Calculated properties

[PBEsol, with HSE06's band energies] CsRb2BP2 [C2/c, No. 15]: acoustic phonons' share of the electrons' resistance, to the nearest 5% = 0.00 %, momentum relaxation time of electrons = 10 fs, electron mobility from full matrix elements, along the best axis = 37 cm²/(V s), size of the Seebeck coefficient with 10¹⁸ electrons per cm³, by that model = 400 μV/K, electrons' density-of-states mass on HSE06's bands = 0.51 mₑ, weighted electron mobility, the mobility times the density-of-states mass to the power 3/2 = 13 cm²/(V s)
[r2SCAN] Mn2FeTaO6 [R3, No. 146]: theoretical band gap = 1.0 eV
[r2SCAN] TmSc4Ag5 [P4/mmm, No. 123], spin-orbit: if heavy: resistivity at 300 K of a square wire 8 nm wide in r2SCAN, with any correction for spin-orbit coupling = 27.5 μΩ cm
[r2SCAN] BaGe [Cmcm], (010) surface: surface energy = 0.3 J/m²
[an optimally tuned hybrid (PBE-based)] MgGeP2 [I-42d, No. 122]: tuned share of exact exchange at short range = 22.9 %, spread of the Wannier function that it's tuned on = 2.95 Å²
[r2SCAN] CaMgF4 [C2/c]: lattice thermal conductivity in its best direction at 300 K by the Boltzmann equation in r2SCAN = 4.94 W/(m K)
[HSE06] Li5BiS4 [P2/m]: theoretical least direct gap = 3.11 eV
[r2SCAN] Cr4SiS8 [F-43m, No. 216] (remark: without scattering by spins): lattice thermal conductivity along a at 300 K by the Boltzmann equation in r2SCAN = 13.44 W/(m K), lattice thermal conductivity along b at 300 K by the Boltzmann equation in r2SCAN = 13.44 W/(m K), lattice thermal conductivity along c at 300 K by the Boltzmann equation in r2SCAN = 13.44 W/(m K), mean lattice thermal conductivity with one isotope of each element at 300 K by the Boltzmann equation in r2SCAN = 13.54 W/(m K), lattice thermal conductivity in its best direction at 300 K by the Boltzmann equation in r2SCAN = 13.44 W/(m K)
[r²SCAN+U with independent particles and r²SCAN+U's gap, where absorption reaches 1 per μm] BaCo2(PO4)2 [P-3], gap: own, wavelength: 589, thickness: 500 (remark: by direct transitions alone, 0.10 eV above the indirect gap): photon energy at which absorption reaches 1 per μm = 4.11 eV
[Boltzmann equation in r²SCAN] CaAl2O4 [P21, No. 4], temperature: 300: lattice thermal conductivity in r2SCAN at 300 K in the worst direction = 2.47 W/(m K), ratio of the best direction's lattice thermal conductivity to the worst's at 300 K by the Boltzmann equation in r2SCAN = 1.22, mean width of the phonons, as a share of their frequency, at 300 K by the Boltzmann equation in r2SCAN = 2.49 %, share of the lattice thermal conductivity that is tunnelling between modes at 300 K by the Boltzmann equation in r2SCAN = 25.99 %
[r2SCAN] (101)-oriented orthorhombic CaHfO3 surface: surface energy = 1.4 J/m²
[r2SCAN] KSrNb2O6 [P4/mmm, No. 123]: plasma frequency along a = 3.74 eV, plasma frequency along b = 3.74 eV, plasma frequency along c = 3.64 eV